| formula | space group | case | functional | remark | result |
|---|---|---|---|---|---|
| Cu (111), bare | - | reaction HfCl4 → HfCl3* + Cl*, 0.88 nm² periodic slab model | r2SCAN+rVV10 | not checked against measurements | reaction energy (from the separated reactants to the adsorbed products) -1.19 eV |
| Cl-covered Si(110) | - | reaction P(SiH3)3(g) + Cl* → P(SiH3)2* + SiH3Cl(g) (exchange with a surface group; the two bonds swap partners) at a surface Si atom, 1.25 nm² cell | ωB97M-V//r2SCAN+rVV10 | not checked against measurements; includes the strain of a crowded layer; the saddle may be that of another motion | activation barrier (from the adsorbed state) 3.31 eV; transition-state energy (relative to the separated reactants) 2.85 eV; reverse barrier (from the adsorbed products) 2.71 eV; overall barrier (largest rise from any state to a later one, desorption included) 3.31 eV |
| Ir adatom on free-standing single-layer 1T-PtSe$_2$ with a V_Pt monovacancy | - | - | HSE06+rVV10 on r2SCAN+rVV10 geometries | not checked against measurements; a trap on the path costs more to leave; from below, a trap on the path costs more to leave; the highest hop lies on one face, not in the crossing; leaving the opening costs more | barrier to pass through the sheet from where it lands (from above) 0.22 eV; barrier to pass through the sheet from where it lands (from below) 2.12 eV |
| near-interface Ge dangling bond backed by three Ge, Al$_2$O$_3$ on Ge(001) | - | 0.5 Å inside the Ge from interface 2, where its bottom (001) surface meets Al$_2$O$_3$ | HSE06 | one site in one model | net spin moment (charge state 0) 1 μB; length of the Ge atom's shortest bond, to Ge (charge state 0) 2.45 Å; intrinsic atomic orbital (IAO) charge of the Ge atom (charge state 0) 0.14 e; largest Hirshfeld spin of one atom, on Ge (charge state 0) 0.47 μB |
| interstitial H near the Al$_2$O$_3$/Al$_{0.25}$Ga$_{0.75}$N(0001) interface | - | 1.4 Å into the amorphous Al2O3 from interface 1, the Ga face, (0001), of Al0.25Ga0.75N against Al2O3, bonded to 1 H at charge +1, bonded to 1 Al + 1 Ga at charge -1, Fermi level at the VBM of Al0.25Ga0.75N, against H2 molecules | HISS | one site in one model; its depth differs with its charge; not checked against measurements | formation energy (charge -1) 4.65 eV |
| Hf(NH)Br$_2$* dissociation into HfBr$_2$* and NH* on the Hf/N-terminated HfN(100) surface | - | - | rev-vdW-DF2 | the program warned about an electronic state | Hf-N distance in the transition state (breaking bond) 3.41 Å; magnitude of the transition state's imaginary frequency (rigid slab) 174 cm-1; net Bader charge on the adsorbate in the transition state -1.23 e; zero-point correction to the forward barrier -0.03 eV |
| CCF$_3$ adsorbed on the Ir(111) surface | - | - | r2SCAN+rVV10//rev-vdW-DF2 | the same calculation in rev-vdW-DF2 missed its lab check | formation energy (against CH4(g), HF(g) and H2(g)) 2.79 eV |
| the reaction SiBrI2* → SiBrI* + I* on Si-terminated C54-TiSi2(111) | - | - | r2SCAN+rVV10//rev-vdW-DF2 | the same calculation in rev-vdW-DF2 missed its lab check | activation barrier from the adsorbed reactant 0.07 eV |
| free-standing ($\bar{1}$01) slab of monoclinic (P21/c) HfO$_2$ with 16 cation layers | - | clean surface | r2SCAN+rVV10 | not checked against measurements | mean bond length in cation layer 1 (counted from the surface, mean of both faces) 2.064 Å; mean bond length in cation layer 2 (counted from the surface, mean of both faces) 2.122 Å; mean bond length in cation layer 3 (counted from the surface, mean of both faces) 2.130 Å; mean bond length in cation layer 4 (counted from the surface, mean of both faces) 2.126 Å; mean bond length in cation layer 5 (counted from the surface, mean of both faces) 2.125 Å; mean bond length in cation layer 6 (counted from the surface, mean of both faces) 2.125 Å |
| V$_3$B$_2$ | P4/mbm | - | RPBE + Boltzmann transport | the same calculation in r2SCAN missed its lab check | phonon-limited resistivity at 673 K (along a) 36.3 μΩ cm; phonon-limited resistivity at 673 K (along c) 21.4 μΩ cm; phonon-limited resistivity at 673 K (averaged over directions) 29.4 μΩ cm |
| bare Ru(0001) | - | reaction Ru(chd)(CO)3 → Ru(chd)(CO)2* + CO* (Ru(chd)(CO)3 = tricarbonyl(1,3-cyclohexadiene)ruthenium) at a full inhibitor layer of butanethiol (bound by BuSH → C4H9S* + ½ H2; 5.7 per nm²), 1.57 nm² cell, gas at 10 Pa | transition-state theory on r2SCAN+rVV10 | not checked against measurements; from a constrained structure, not a true saddle; the inhibitors move aside, over an unknown barrier; the top may be a constrained point on the way into the layer; with estimated vibrations | Arrhenius activation energy of the reaction from the adsorbed state (250 °C) 3.40 eV; log10 of the prefactor of the reaction from the adsorbed state in s⁻¹ (250 °C) 12.1; log10 of the rate constant of the reaction from the adsorbed state in s⁻¹ (250 °C) -20.7; log10 of the reaction probability per collision (250 °C) -35.3 |
| beta-gallium(III) oxide | C2/m | F-vacancy pair (F$_\text{O}$–V$_\text{Ga}$), charge +1, spin 3/2, on the Ga site with 4 O at a mean 1.84 Å and the O site with 3 Ga at a mean 1.91 Å, about Cs symmetry, nucleus: O with 3 Ga at 1.85 to 1.96 Å, 2.53 Å from the atom with the most spin, mean of 2 alike | r2SCAN on HSE06 geometries | the ground state is unsure | quadrupole coupling eQVzz/h of ¹⁷O 3.84 MHz; net spin on the atom (in its Voronoi cell) 0.114 electrons |
| amorphous InGaZnO$_4$ with a low mass density of 5.53 g cm⁻³ | - | O atom (bonded to 1 In, 1 Ga and 2 Zn; 2.87 Å from the defect) at interstitial H (charge -1; as a hydroxyl; nearest metals Zn at 2.3 Å, Zn at 2.4 Å, Ga at 3.0 Å, In at 3.0 Å and Zn at 3.0 Å) | HSE06 on r2SCAN geometries | such values missed their lab check; a learned potential made the glass; metals trap two of the electrons, and in HSE06 such forms are almost never as stable as charge +1; includes a lasting rearrangement of the glass | quadrupole coupling C_Q of ¹⁷O -1.62 MHz |
| bare Pnma-NiSi(010) (shortest cell edge along b) | - | surface Si atom (bonded to 4 Ni and Si, and to P of the adsorbate; 0.1 Å above the adsorbate-free surface's top heavy atom; one of 2 alike) beside reacted PH3 (split into PH2 (on Si) and H (on Si)), surface coverage 0.89 nm⁻² | RPBE ΔSCF on r2SCAN+rVV10 geometries | its lab check passed, but had no case like this; the thin slab distorts; the surface is metastable, as it has a lower form; other products may be lower | core-level Si 2p3/2 binding energy (from the Fermi level, calibrated to one measured line) 99.57 eV; core-level Si 2p3/2 binding-energy shift (relative to the substrate's own line) -0.11 eV |
| a single Au adatom on Pd(111) | - | - | PBEsol | - | distance to the nearest Pd atom (at the easiest hop's saddle) 2.57 Å; height above the clean surface's outermost atom (at the easiest hop's saddle) 2.05 Å; Bader charge (at the easiest hop's saddle) -0.10 e; magnitude of its Hirshfeld spin moment (at the easiest hop's saddle) 0.00 μB |
| bare Cu(111) versus methylated amorphous SiO$_2$ (SiOCH model) with 2.8 Si-CH$_3$ per nm² and 1.4 OH per nm² | - | initial uptake of bis(ethylcyclopentadienyl)ruthenium after the inhibitor benzotriazole (100 Pa; a full layer wherever it stays), partial pressure of the precursor: 10 Pa | transition-state theory on rev-vdW-DF2//r2SCAN+rVV10 (no better than guessing on published processes) | this method missed its lab check on sticking probabilities; first steps on ideal surfaces, not a film's selectivity; one patch of a glass that a learned potential made; the limits are for a further step that takes 1 s or no time; the slab may have a lower form; this approach missed its lab check on selectivity; uptake on Cu(111) is rough; uptake on SiOCH may be too high | lower limit of log10 of the uptake rate on Cu(111) over that on SiOCH (150 °C) -30.5; upper limit of log10 of the uptake rate on Cu(111) over that on SiOCH (150 °C) -27.5 |
| gaseous Sn(tBu) | - | name: (tert-butyl)tin | binary-encounter-Bethe (BEB) theory on Hartree-Fock orbitals with an ωB97M-V threshold | not checked against measurements | total electron-impact ionization cross section at 8 eV 0.513 Å²; total electron-impact ionization cross section at 10 eV 1.61 Å²; total electron-impact ionization cross section at 12 eV 2.58 Å²; total electron-impact ionization cross section at 15 eV 4.24 Å²; total electron-impact ionization cross section at 20 eV 7.69 Å²; total electron-impact ionization cross section at 30 eV 12.3 Å² |
| AgCl(100) | - | reaction Ag(PMe3)* + PMe3(g) → Ag(PMe3)2* at a top Ag atom (originally bonded to 4 Cl), 1.81 nm² cell | r2SCAN+rVV10 | not checked against measurements; a state is an ion pair, not a neutral adsorbed molecule; a state may be metastable; the whole slab distorted, so it may not be the real surface | reaction energy of the ligand's uptake -0.82 eV |
| S substituting for Ni at the Σ5 (210)[001] symmetric tilt grain boundary in CsCl-type NiAl | - | one solute atom per 0.73 nm² | r²SCAN | not checked against measurements; the host has moments that may be an artifact | Rice-Wang change in the work of separation per solute atom (negative if embrittling) (solute left where the cleavage finds it) -2.73 eV; change in the work of separation per area (solute left where the cleavage finds it) -0.60 J/m²; free-surface segregation energy from a substitutional site in bulk NiAl (negative if bound) (solute left where the cleavage finds it) -4.22 eV |
| diamond (carbon) | - | Mn substitutional, lowest formation energy configuration for each q | DD-r2SCAN | - | transition level above valence band (0/-1) 3.23 eV; pressure coefficient of the transition level's height above the valence band (0/-1) 2 meV/GPa; pressure coefficient of the transition level's depth below the conduction band (0/-1) 4 meV/GPa |
| Ge(110) surface with all other surface sites capped by H | - | reaction GeCl4(g) → GeCl3* + Cl* (dissociative adsorption) at two bonded surface atoms (bare Ge and bare Ge), 1.36 nm² simulation cell | RPBE//r2SCAN+rVV10 | r2SCAN+rVV10 missed its lab check on barriers | activation barrier (from the adsorbed state) 0.44 eV; transition-state energy (relative to the separated reactants) 0.69 eV; reverse barrier 1.63 eV; overall barrier (largest rise from any state to a later one) 0.69 eV |
| [Ru(C$_2$O$_4$)$_2$(H$_2$O)$_2$]⁻ in aqueous solution | - | octahedral, doublet, ligand bound by 4 carboxyl O; ligand, in any protonation state: oxalate | B3LYP-D4/C-PCM with no outer waters | - | highest harmonic wavenumber 3790 cm-1 |
| free pair of neutral oxygen and lutetium atoms | - | lowest state found, E(AB) − E(A) − E(B) | scalar-relativistic Hartree-Fock | not checked against measurements | interaction energy (1.1 Å apart) 26.32 eV; interaction energy (1.2 Å apart) 14.25 eV; interaction energy (1.3 Å apart) 6.639 eV; interaction energy (1.4 Å apart) 1.786 eV; interaction energy (1.5 Å apart) -1.211 eV |
| TaNiB | Cmcm | r2SCAN structure, axes c < a < b | HSE06 | - | ballistic conductance per area (across the (111) plane) 0.451 ×10¹⁵ S/m² |